PBEsol predicts that a substitutional antimony impurity at the selenium site (Sb(Se)) (next to 3 Cd and 1 Mg) in tetragonal MgCd6ZnSe8 [#119] (1 in 16) (remark: doubtful) has a M_tot per cell of 1 μB and a highest spin moment of any atom of 0.289 μB.